Calculated properties

## Ti₂WAl (space group P4/mmm, tetragonal)
PET-MAD-S 1.6 (machine-learned potential) results
G_VRH: 59.48 GPa
Hill Young's modulus EH: 156.3 GPa
c11: 200.8 GPa
c12: 118.4 GPa
c13: 106.4 GPa
c33: 197.6 GPa

## spinel MgGa2O4 (space group Fd-3m)
DFT-PBEsol results
G_VRH: 77.78 GPa
Hill Young's modulus EH: 203.4 GPa
c11: 236.4 GPa
c12: 146.4 GPa
c44: 112.2 GPa
νH: 0.308
experiment: C11 = 280.18 GPa (spinel, single crystal, 295 K, resonant ultrasound spectroscopy), C12 = 148 GPa (spinel, single crystal, 295 K, resonant ultrasound spectroscopy), C44 = 129.9 GPa (spinel, single crystal, 295 K, resonant ultrasound spectroscopy)

## Mg3Zn3S4Se2 (space group Cm)
DFT-PBEsol results
G_VRH: 22.18 GPa
Hill Young's modulus EH: 59.47 GPa
νH: 0.341

## Li₃Hg₂In₃Se₈ (space group P4̄, tetragonal)
DFT-HSE06 results
G_VRH: 15.44 GPa
Hill Young's modulus EH: 40.66 GPa
c11: 48.09 GPa
c12: 29.15 GPa
c13: 32.04 GPa
c33: 51.54 GPa

## Sn₂GeTeSe₃ (space group Cm, monoclinic)
PET-OMAD-S (machine-learned potential) results
G_VRH: 17.85 GPa
Hill Young's modulus EH: 47.21 GPa
highest Γ-point phonon frequency of the simulation cell: 190.5 cm^-1
excess enthalpy over a mechanical mixture of C2/m Sn₂GeTe₄ and C2/m Sn₂GeSe₄: 8.290 meV/atom
νH: 0.322
longitudinal wave speed cL in a polycrystal: 3.331 km/s

## CsScCdBr₆ (space group P312, trigonal)
DFT-PBEsol results
G_VRH: 4.91 GPa
Hill Young's modulus EH: 13.15 GPa
c11: 25.37 GPa
c12: 12.46 GPa
c13: 10.12 GPa

## Mg2Ag2BiSb (space group Imma)
MACE-MPA-0 (machine-learned potential) results
G_VRH: 12.06 GPa
Hill Young's modulus EH: 33.45 GPa
highest Γ-point phonon frequency of the simulation cell: 189.1 cm^-1
νH: 0.387
longitudinal wave speed cL in a polycrystal: 3.030 km/s
polycrystalline transverse sound velocity: 1.303 km/s

## BeSiAs₂ (space group Pmn2₁, orthorhombic)
SevenNet-0 (machine-learned potential) results
G_VRH: 20.99 GPa
Hill Young's modulus EH: 56.88 GPa
highest Γ-point phonon frequency of the simulation cell: 449.3 cm^-1
νH: 0.355
longitudinal wave speed cL in a polycrystal: 4.818 km/s
polycrystalline transverse sound velocity: 2.283 km/s

## Ta₆SnPb (space group F4₁32, cubic)
SevenNet-0 (machine-learned potential) results
G_VRH: 42.41 GPa
Hill Young's modulus EH: 118.2 GPa
c11: 246.8 GPa
c12: 153.3 GPa
c44: 39.72 GPa
highest Γ-point phonon frequency of the simulation cell: 149.2 cm^-1

## Pt₃Ni₂Al (space group Cmmm, orthorhombic)
EAM (force field) results
G_VRH: 54.80 GPa
Hill Young's modulus EH: 150.8 GPa
νH: 0.376
longitudinal wave speed cL in a polycrystal: 4.279 km/s
polycrystalline transverse sound velocity: 1.910 km/s
ΘD (elastic): 269.8 K

## Mn₂Fe₇Co (space group P1, triclinic)
MACE-MPA-0 (machine-learned potential) results
G_VRH: 80.94 GPa
Hill Young's modulus EH: 205.3 GPa
highest Γ-point phonon frequency of the simulation cell: 248.3 cm^-1
νH: 0.269
longitudinal wave speed cL in a polycrystal: 5.644 km/s
polycrystalline transverse sound velocity: 3.175 km/s

## La₅Y₃S₈ (space group R3̄m, rhombohedral)
PET-MAD-S 1.6+D3(BJ) (machine-learned potential) results
G_VRH: 40.17 GPa
Hill Young's modulus EH: 103.5 GPa
c11: 132.7 GPa
c12: 44.83 GPa
c13: 66.72 GPa
c33: 114.2 GPa